r2SCAN gives Se_Si at the extrinsic Frank partial in elemental silicon (Fd-3m, #227) (Burgers vector 1/3⟨111⟩, line along ⟨110⟩, fault plane (111), core structure: 5/7 ring, with every atom fourfold, one defect per 15.4 Å of line) a d_NN(Se), bulk, q = +1 of 2.54 Å, a Lowdin charge of Se, bulk defect in charge state +1 of 0.04 e and a Hirshfeld-projected atomic moment of selenium in the bulk for defect charge +1 of 0.05 μ_B.